First-principles data

Zn3BeO4 in Pmn21, holes
functional: HSE06+SOC
Seebeck coefficient S at T = 600 K and doping concentration 1e+18 cm⁻³: 724 uV/K
Seebeck coefficient S at T = 600 K and doping concentration 1e+19 cm⁻³: 527 uV/K
Seebeck coefficient S at T = 600 K and doping concentration 1e+20 cm⁻³: 334 uV/K
Seebeck coefficient S at T = 600 K and doping concentration 1e+21 cm⁻³: 170 uV/K

YAu2 in I4/mmm
functional: DFT (r2SCAN)
vibrational free energy F_vib at T = 50 K: 17 meV/atom
vibrational free energy F_vib at T = 100 K: 9 meV/atom
vibrational free energy F_vib at T = 200 K: -22 meV/atom
vibrational free energy F_vib at T = 298 K: -64 meV/atom
vibrational free energy F_vib at T = 600 K: -240 meV/atom
vibrational free energy F_vib at T = 1000 K: -532 meV/atom

Mn3Ni in P63/mmc
functional: DFT (r2SCAN)
pressure coefficient dω/dp of the highest optical phonon: 3.4 cm-1/GPa
mode Grüneisen parameter γ of the highest optical phonon: 1.30
γ_min for phonon modes with ω ≥ 50 cm-1: 1.0
bulk modulus B: 112 GPa

Ca3Ga2P4 in C2/c
functional: DFT (r2SCAN)
optical permittivity ε_opt: 8.63
vibrational part of the static dielectric constant: 9.97
refractive index: 2.94
double refraction: 0.208
sub-bandgap reflectance: 0.242
high-frequency polarizability α_∞: 34.4 Å³ per formula unit

Sr3Ta6Si4O26 in P-62m, valence-band holes
functional: r²SCAN+SOC
remark: The holes are so heavy that they may hop rather than move in bands, which the calculation assumes
Seebeck coefficient S at T = 300 K and doping concentration 1e+18 cm⁻³: 790 uV/K
Seebeck coefficient S at T = 300 K and doping concentration 1e+19 cm⁻³: 592 uV/K
Seebeck coefficient S at T = 300 K and doping concentration 1e+20 cm⁻³: 393 uV/K
Seebeck coefficient S at T = 300 K and doping concentration 1e+21 cm⁻³: 188 uV/K

ordered CdSiAs0.5P1.5 in C2
functional: DFT (r2SCAN)
remark: signs depend on the cell's orientation
electro-optic tensor element r32: -2.84 pm/V
electro-optic tensor element r43: -2.80 pm/V
electro-optic tensor element r12: 2.76 pm/V
electro-optic tensor element r61: 2.74 pm/V
electro-optic tensor element r41: -2.09 pm/V
electro-optic tensor element r52: -2.08 pm/V

BiNbO4 in Pnna, electrons
functional: r²SCAN+SOC
Seebeck coefficient S at T = 300 K and doping concentration 1e+18 cm⁻³: -654 uV/K
Seebeck coefficient S at T = 300 K and doping concentration 1e+19 cm⁻³: -457 uV/K
Seebeck coefficient S at T = 300 K and doping concentration 1e+20 cm⁻³: -269 uV/K
Seebeck coefficient S at T = 300 K and doping concentration 1e+21 cm⁻³: -112 uV/K

In7GaP8 in F-43m
functional: r²SCAN and r²SCAN+rVV10
ω_LO,max: 350 cm⁻¹